Simulation summary

NiRuGe₄ (I4/mcm) / DFT (r2SCAN) / 3d orbital population per Ni atom (occupied states) 8.9 / occupied Ni 3d band center relative to the Fermi level -2.15 eV / 4d orbital population per Ru atom (occupied states) 7.5 / occupied Ru 4d band center relative to the Fermi level -2.96 eV / 4s orbital population per Ge atom (occupied states) 1.4 / occupied Ge 4s band center relative to the Fermi level -8.78 eV
LaYRuPd (F-43m) / DFT (r2SCAN) / 5d orbital population per La atom (occupied states) 2.2 / occupied La 5d band center relative to the Fermi level -2.25 eV / 4f orbital population per La atom (occupied states) 0.2 / occupied La 4f band center relative to the Fermi level -1.63 eV / 4d orbital population per Y atom (occupied states) 1.9 / occupied Y 4d band center relative to the Fermi level -1.98 eV
Cs₃Na(O₂)₄ (I-42m) / DFT (r2SCAN) / 5p orbital population per Cs atom (occupied states) 5.9 / VBM-referenced center of mass of the occupied Cs 5p partial DOS -8.09 eV / 2p orbital population per O atom (occupied states) 4.3 / VBM-referenced center of mass of the occupied O 2p partial DOS -4.29 eV
Y3Ru3Ga8 (Immm) / DFT (r2SCAN) / 4d orbital population per Y atom (occupied states) 2.0 / occupied Y 4d band center relative to the Fermi level -2.47 eV / 4d orbital population per Ru atom (occupied states) 7.4 / occupied Ru 4d band center relative to the Fermi level -2.09 eV / 4s orbital population per Ga atom (occupied states) 1.0 / occupied Ga 4s band center relative to the Fermi level -6.91 eV
SrCeCuSe₄ (P2₁/m) / r²SCAN+rVV10 / 5d orbital population per Ce atom (occupied states) 2.1 / 4f orbital population per Ce atom (occupied states) 1.1 / occupied Ce 4f band center relative to the Fermi level -0.66 eV / 3d orbital population per Cu atom (occupied states) 9.6 / occupied Cu 3d band center relative to the Fermi level -2.44 eV / 4p orbital population per Se atom (occupied states) 4.7
β-Y₂NCl₃ (C2/m) / DFT (r2SCAN) / 4d orbital population per Y atom (occupied states) 1.5 / VBM-referenced center of mass of the occupied Y 4d partial DOS -2.69 eV / 2p orbital population per N atom (occupied states) 4.2 / VBM-referenced center of mass of the occupied N 2p partial DOS -1.01 eV / 3p orbital population per Cl atom (occupied states) 5.4 / VBM-referenced center of mass of the occupied Cl 3p partial DOS -3.36 eV
Fr₃ScS₃ (C2/m) / r²SCAN+rVV10 / 3d orbital population per Sc atom (occupied states) 1.7 / 3p orbital population per S atom (occupied states) 5.1 / VBM-referenced center of mass of the occupied S 3p partial DOS -0.88 eV
Sr₂Pt₄ZnSb₃ (P-4m2) / DFT (r2SCAN) / 5p orbital population per Sb atom (occupied states) 3.7 / occupied Sb 5p band center relative to the Fermi level -3.98 eV
ZnTeO₃ (P2₁/c) / DFT (r2SCAN) / 2p orbital population per O atom (occupied states) 5.1 / VBM-referenced center of mass of the occupied O 2p partial DOS -2.99 eV
GaCrIrO₆ (P4₂nm) / r²SCAN+U / 4s orbital population per Ga atom (occupied states) 0.5 / VBM-referenced center of mass of the occupied Ga 4s partial DOS -6.65 eV / 4p orbital population per Ga atom (occupied states) 0.7 / VBM-referenced center of mass of the occupied Ga 4p partial DOS -5.09 eV / 3d orbital population per Cr atom (occupied states) 4.0 / VBM-referenced center of mass of the occupied Cr 3d partial DOS -2.80 eV
Ti₂Fe₂RhPtGa₂ (P-4m2) / DFT (r2SCAN) / 5d orbital population per Pt atom (occupied states) 8.9 / occupied Pt 5d band center relative to the Fermi level -4.48 eV / 4s orbital population per Ga atom (occupied states) 1.2 / occupied Ga 4s band center relative to the Fermi level -7.63 eV / 4p orbital population per Ga atom (occupied states) 2.6 / occupied Ga 4p band center relative to the Fermi level -3.70 eV
Y₃HfSb₅ (P6₃/mcm) / r²SCAN+rVV10 / 4d orbital population per Y atom (occupied states) 2.1 / 5d orbital population per Hf atom (occupied states) 3.2 / occupied Hf 5d band center relative to the Fermi level -2.58 eV / 5s orbital population per Sb atom (occupied states) 1.6 / occupied Sb 5s band center relative to the Fermi level -9.52 eV / 5p orbital population per Sb atom (occupied states) 3.6
Ca₃Au₄Al₄ (Immm) / DFT (r2SCAN) / 5d orbital population per Au atom (occupied states) 9.7 / occupied Au 5d band center relative to the Fermi level -5.38 eV / 3p orbital population per Al atom (occupied states) 2.6 / occupied Al 3p band center relative to the Fermi level -3.15 eV
GdCrRuO₆ (Cc) / r²SCAN+U / 5d orbital population per Gd atom (occupied states) 1.0 / VBM-referenced center of mass of the occupied Gd 5d partial DOS -3.77 eV / 4f orbital population per Gd atom (occupied states) 7.1 / VBM-referenced center of mass of the occupied Gd 4f partial DOS -3.27 eV / 3d orbital population per Cr atom (occupied states) 3.9 / VBM-referenced center of mass of the occupied Cr 3d partial DOS -3.23 eV
Na₃Li₃CdI₈ (R-3m) / r²SCAN+rVV10 / 4d orbital population per Cd atom (occupied states) 10 / VBM-referenced center of mass of the occupied Cd 4d partial DOS -7.50 eV / 5p orbital population per I atom (occupied states) 5.7 / VBM-referenced center of mass of the occupied I 5p partial DOS -1.23 eV
Pd₁₃In₂ (P-1) / DFT (r2SCAN) / 4d orbital population per Pd atom (occupied states) 9.3 / occupied Pd 4d band center relative to the Fermi level -2.41 eV / 5s orbital population per In atom (occupied states) 1.0 / occupied In 5s band center relative to the Fermi level -6.46 eV / 5p orbital population per In atom (occupied states) 1.9 / occupied In 5p band center relative to the Fermi level -3.67 eV
NiGeS3 (C2/m) / r²SCAN+rVV10 / 3d orbital population per Ni atom (occupied states) 8.7 / VBM-referenced center of mass of the occupied Ni 3d partial DOS -1.38 eV / 4s orbital population per Ge atom (occupied states) 1.2 / VBM-referenced center of mass of the occupied Ge 4s partial DOS -10.61 eV / 4p orbital population per Ge atom (occupied states) 2.2 / 3p orbital population per S atom (occupied states) 4.5
Ag3Au2Zn8 (R-3m) / DFT (r2SCAN) / 4d orbital population per Ag atom (occupied states) 9.9 / occupied Ag 4d band center relative to the Fermi level -5.09 eV / 5d orbital population per Au atom (occupied states) 9.8 / occupied Au 5d band center relative to the Fermi level -4.85 eV / 3d orbital population per Zn atom (occupied states) 10 / occupied Zn 3d band center relative to the Fermi level -7.88 eV
Ag₂Au₉Ge (P4/mmm) / DFT (r2SCAN) / 4p orbital population per Ge atom (occupied states) 2.8 / occupied Ge 4p band center relative to the Fermi level -4.09 eV
CaLaRhPd (Amm2) / DFT (r2SCAN) / 5d orbital population per La atom (occupied states) 2.2 / occupied La 5d band center relative to the Fermi level -2.01 eV / 4f orbital population per La atom (occupied states) 0.2 / occupied La 4f band center relative to the Fermi level -1.57 eV / 4d orbital population per Rh atom (occupied states) 8.6 / occupied Rh 4d band center relative to the Fermi level -1.81 eV
Hf6NiGa2 (P-62m) / DFT (r2SCAN) / 4p orbital population per Ga atom (occupied states) 2.5 / occupied Ga 4p band center relative to the Fermi level -2.33 eV
BaCuCr₂O₈ (P-1) / r²SCAN+U / 2p orbital population per O atom (occupied states) 4.8 / VBM-referenced center of mass of the occupied O 2p partial DOS -2.48 eV
Sr₂BiIrO₆ (R-3) / DFT (r2SCAN) / 2p orbital population per O atom (occupied states) 5.1 / VBM-referenced center of mass of the occupied O 2p partial DOS -3.60 eV
Ca₄Cu₃Ge (Pmm2) / DFT (r2SCAN) / 3d orbital population per Cu atom (occupied states) 9.8 / occupied Cu 3d band center relative to the Fermi level -3.05 eV / 4s orbital population per Ge atom (occupied states) 1.7 / occupied Ge 4s band center relative to the Fermi level -8.29 eV / 4p orbital population per Ge atom (occupied states) 4.2 / occupied Ge 4p band center relative to the Fermi level -2.00 eV